At the r2SCAN meta-GGA level, an extra Ru atom in amorphous WSi2 (relaxed from the largest voids, mean over sites) (remark: a learned potential made the glass) shows a net Bader charge on Ru in the relaxed resting position of -0.86 e, a Bader volume of Ru at its equilibrium site of 16.8 Å3, a magnetic moment of Ru at rest (not at a saddle point) of 0.0 μB and a nearest-neighbor distance of Ru in the relaxed structure of 2.37 Å. According to RPBE on rescaled PBEsol geometries, the (5 -1 1) surface of RuAl [Pm-3m] (unreconstructed, vicinal to Al-ended (100), third lowest-energy edge termination in PBEsol at midway chemical potentials, whose least coordinated atom is Al with 7 neighbours, with 1 fewer Al atom per period than the crystal and its terraces would have) (remark: not checked against measurements) has a work function φ of 3.82 eV. According to r²SCAN ΔSCF on r²SCAN+rVV10 geometries, a Ti atom (in Cl3Ti; bonded to 3 Cl, and to 2 O of the surface) of the adsorbed product of the step O-H* + TiCl4 → O-TiCl3* + HCl on hydroxylated anatase TiO2(001) at a terminal OH coverage of 4.7 nm⁻² (coverage 0.78 per nm²) (remark: its lab check passed, but had no case like this; the real surface's full reconstruction is left out; the product may have lower forms; less sure, as electrons probably drifted into a level that the hole pulls down; less sure for a transition metal in a compound) has a binding energy offset of the titanium 2p3/2 photoemission peak from the substrate's own peak of -0.12 eV and a final-state contribution to the Ti 2p3/2 core-level shift relative to the substrate peak of 0.28 eV. According to r²SCAN with HSE06 band edges + a polaron self-interaction correction, a Zr_Al center in yttrium aluminum garnet (Y3Al5O12) (on the 16a site with 6 O neighbours at a mean 1.92 Å) (remark: less sure for a partly filled d or f shell; the host's gap may be too narrow; this method missed its lab check) has a (0/+) defect level above the top of the valence band of 5.31 eV and a (0/+) defect level below the bottom of the conduction band of 0.94 eV. At the r2SCAN meta-GGA level, an O atom (bonded to 2 In and 1 Zn; to 1 In, 1 Ga and 1 Zn without the defect; 2.91 Å from the defect) at an O vacancy holding one H (charge -1; as H on metal; the missing O was bonded to 1 In, 2 Ga and 1 Zn; nearest metals Zn at 1.8 Å, In at 2.2 Å, Ga at 2.4 Å, Ga at 3.1 Å and Zn at 3.4 Å) in a-InGaZnO (In:Ga:Zn = 1:2:1) (remark: such values missed their lab check; a learned potential made the glass; it may ionize in a larger cell; metals trap two of the electrons, and in HSE06 such forms are almost never as stable as charge +1) shows an oxygen-17 quadrupolar coupling C_Q of 3.17 MHz and an electric field gradient asymmetry parameter of 0.34. According to r²SCAN-D4//ωB97X-D3(BJ), the gas-phase dissociation AlMe2(SMe) → AlMe(SMe) + CH3 (remark: not checked against measurements) has a bond dissociation energy (BDE) at 0 K of 3.21 eV. At the LAK on r²SCAN geometries level, SnO2 (P42/mnm) doped on the Sn site at an atomic ratio W/(W + Sn) = 3.12% (8.6×10²⁰ cm⁻³) (periodic array of neutral dopants, at the undoped r2SCAN lattice, no spin-orbit coupling) (remark: the same calculation in HSE06 missed its lab check) shows a m*e,opt of 0.389 mₑ and an ωp (unscreened) of 1.75 eV. According to r²SCAN + T-matrix and Boltzmann transport, a B_Al center in 2H-AlN (neutral, 1e20 defects/cm³) (remark: this method missed its lab check) has an average phonon-defect relaxation rate 1/τ at 2 THz, force-constant change only of 0.038 ns⁻¹, an average phonon-defect relaxation rate 1/τ at 3 THz, force-constant change only of 0.27 ns⁻¹, an average phonon-defect relaxation rate 1/τ at 4 THz, force-constant change only of 1.1 ns⁻¹, an average phonon-defect relaxation rate 1/τ at 6 THz, force-constant change only of 8.7 ns⁻¹, an average phonon-defect relaxation rate 1/τ at 8 THz, force-constant change only of 49 ns⁻¹ and an average phonon-defect relaxation rate 1/τ at 12 THz, force-constant change only of 52 ns⁻¹. At the ωB97M-V//ωB97X-D3(BJ) level, electron-impact dissociative attachment of HfOF2 gas forming HfF2 and O⁻ (remark: not checked against measurements; the spin-orbit correction may lower a closed shell slightly too much) shows a thermochemical reaction threshold ΔE(0 K) of 5.26 eV. At the PBEsol ΔSCF on r²SCAN+rVV10 geometries level, an O atom (bonded to C, and to Ir of the surface) of intact adsorbed acetone on clean (111) surface of iridium (coverage 0.98 per nm²) shows an O 1s binding energy (referenced to the Fermi level, calibrated to one measured line) of 531.98 eV. According to transition-state theory on rev-vdW-DF2//r²SCAN+rVV10, tris(acetylacetonato)ruthenium adsorbed on a full inhibitor layer of (dimethylamino)trimethylsilane (bound by SiMe3(NMe2) + H* → SiC3H9* + C2H7N; 2.8 per nm²) on a-SiO2 slab with 4.1 surface OH per nm² (1.45 nm² cell) (remark: not checked against measurements; crowded by its periodic images; one patch of a glass that a learned potential made; the slab has a lower form; with estimated vibrations) has an activation energy for molecular desorption from the Arrhenius equation at 250 °C of 0.68 eV, a log10(k_des/s⁻¹) for molecular desorption at 150 °C of 11.1 and a log10(k_des/s⁻¹) for molecular desorption at 250 °C of 12.7. According to r²SCAN-D4//ωB97X-D3(BJ), the gas-phase dissociative electron attachment e⁻ + Zr(OMe)4(OH2) → Zr(OMe)3(OH2) + OCH3⁻ (remark: not checked against measurements) has a thermochemical reaction threshold ΔE(0 K) of 3.25 eV. At the transition-state theory on r²SCAN+rVV10 level, HfCl4 adsorbed on a full inhibitor layer of trimethoxy(propyl)silane (bound by Si(nPr)(OMe)3 → SiC6H15O3* + ½ H2; 1.9 per nm²) on bare ruthenium(0001) (1.57 nm² cell, gas at 10 Pa) (remark: not checked against measurements; with estimated vibrations) shows a log10 θ_mol,eq (fractional, non-reactive) at 250 °C of -4.6. According to r²SCAN+rVV10, a C atom (bonded to H, 2 C and Hf; C-C 1.41 to 1.42 Å, C-Hf 2.53 Å; one of 5 alike) of intact adsorbed HfCp2Me2 on clean (110) surface of molybdenum (coverage 0.89 per nm²) (remark: partly dissociated, with a bond stretched by over 18%; at best metastable, as a reacted form is lower) has a C-H bond distance of 1.08 Å and a height above the topmost non-hydrogen atom of the adsorbate-free surface of 3.9 Å. At the LAK on r²SCAN geometries level, an O atom (bonded to 2 In, 1 Ga and 1 Zn; 3.57 Å from the defect) at interstitial H (charge -1; as a hydroxyl; nearest metals Ga at 2.6 Å, Ga at 2.6 Å, Zn at 3.1 Å, Zn at 3.1 Å and Zn at 3.2 Å) in amorphous InGaZnO4 quenched at 3 K/ps (remark: such values missed their lab check; a learned potential made the glass; metals trap two of the electrons, and in HSE06 such forms are almost never as stable as charge +1; includes a lasting rearrangement of the glass) shows an oxygen-17 quadrupolar coupling C_Q of 2.14 MHz. At the CCSD(T)//ωB97X-D3(BJ) level, CF3⁻ formation from gaseous CF3COOH by electron-induced dipolar dissociation with loss of HOCO⁺ (parent molecule: trifluoroacetic acid) (remark: not checked against measurements) shows a thermochemical reaction threshold ΔE(0 K) of 10.13 eV.